Computed values

| Crystal | Symmetry | System | Theory | Remark | Substitution energy [eV] |
|---|---|---|---|---|---|
| La-Ag-Zn compound La4AgZn3 | P4/mmm, No. 123 | magnesium incorporated on the silver sublattice, 1 out of 4 | r2SCAN+D3(BJ)-ATM+SOC | doubtful: it includes the strain energy of another functional's geometry | 0.31 |
| Ta-Co compound Ta2Co | I4/mcm, No. 140 | molybdenum incorporated on the cobalt sublattice, 1 out of 8 | PET-OMat-S (machine-learned potential) | - | 2.07 |
| BaSrMg2Si2 | P4mm | Sb substituting for Si (site 2 of 2), 1 in 16 | TM | doubtful: it includes the strain energy of another functional's geometry | -0.99 |
| Nb2MoCN2 | P3m1 | Hf substituting for Nb (next to 3 C and 3 N), 1 in 8 | HSE06 | - | 0.39 |
| Al7PAs6 | Cm, No. 8 | silicon incorporated on the arsenic sublattice (site 6 of 6), 1 out of 18 | LDA | doubtful: it includes the strain energy of another functional's geometry | 2.17 |
| Ba4Zr3O10 | I4/mmm | P substituting for O (site 3 of 4), 1 in 20 | PBEsol | - | 5.74 |
| ordered CaIrGa0.5Al0.5 | C2/c, No. 15 | ruthenium incorporated on the iridium sublattice, 1 out of 8 | optPBE-vdW | doubtful: it includes the strain energy of another functional's geometry | 1.23 |
| Pt-Ag-Ga compound Pt2AgGa | P4/mmm, No. 123 | aluminum incorporated on the gallium sublattice, 1 out of 8 | SOGGA | doubtful: it includes the strain energy of another functional's geometry | -0.90 |
| Ba2BiTaO6 (barium bismuth tantalum oxide) | R-3, No. 148 | molybdenum incorporated on the bismuth sublattice, 1 out of 4 | r2SCAN | - | -1.39 |
| Ta-W compound Ta3W | P4/mmm, No. 123 | hafnium incorporated on the tungsten sublattice, 1 out of 8 | r2SCAN | - | 0.54 |
| ordered InTe0.375Se0.5S0.125 | P3m1, No. 156 | bismuth incorporated on the selenium sublattice (site 3 of 4), 1 out of 12 | rVV10 | - | 1.65 |
| Ca-Pt-Pd-Ga compound Ca2PtPd3Ga4 | C222, No. 21 | zinc incorporated on the gallium sublattice (site 2 of 3), 1 out of 12 | r2SCAN | doubtful: it includes the strain energy of another functional's geometry | 0.27 |
| Ti3RuPd4 | P4/mmm | Au substituting for Pd (next to 8 Pd, 1 Ru and 5 Ti), 1 in 16 | BEEF-vdW | doubtful: it includes the strain energy of another functional's geometry | 0.33 |
| In3AlN3P | P3m1, No. 156 | carbon incorporated on the nitrogen sublattice (next to 1 Al), 1 out of 12 | r2SCAN | - | 2.33 |
| ordered Ba0.5Ca0.5AgAs | P-3m1, No. 164 | zinc incorporated on the silver sublattice, 1 out of 8 | r2SCAN+rVV10 | doubtful: it includes the strain energy of another functional's geometry | 0.46 |
| Mn3Co7Pt2 | Pm | Fe substituting for Co (site 2 of 4), 1 in 14 | PBEsol | doubtful | -0.18 |
| Ni6ZnAl8 | R-3 | Cu substituting for Al (11-fold site), 1 in 16 | rMS-RPBEl | doubtful: it includes the strain energy of another functional's geometry | 1.43 |
| orthorhombic WP2 | - | scandium incorporated on the tungsten sublattice, 1 out of 12 | r2SCAN+rVV10 | doubtful: it includes the strain energy of another functional's geometry | -0.93 |
| Mo-Al compound MoAl12 | Im-3, No. 204 | vanadium incorporated on the molybdenum sublattice, 1 out of 4 | HSE06 | doubtful | 0.62 |
| Hf2PbC (hafnium lead carbide) | P63/mmc, No. 194 | nitrogen incorporated on the carbon sublattice, 1 out of 8 | r2SCAN | doubtful | -0.94 |
| NbW3Se8 (niobium tungsten selenide) | Pmm2, No. 25 | arsenic incorporated on the selenium sublattice (site 2 of 4), 1 out of 16 | SG4 | doubtful: it includes the strain energy of another functional's geometry | 1.56 |
| Y6SbP2S3 | P-1, No. 2 | chlorine incorporated on the sulfur sublattice (site 2 of 2), 1 out of 9 | HSE06 | - | 1.39 |
| Ti-Pt-Al compound Ti6Pt7Al16 | Fm-3m, No. 225 | gold incorporated on the platinum sublattice (site 1 of 2), 1 out of 7 | optB86b-vdW | doubtful: it includes the strain energy of another functional's geometry | 1.85 |
| Ca-Rh-Ga-Sn compound Ca2Rh4GaSn3 | C222, No. 21 | bismuth incorporated on the tin sublattice (4-fold site), 1 out of 9 | r2SCAN | - | 0.76 |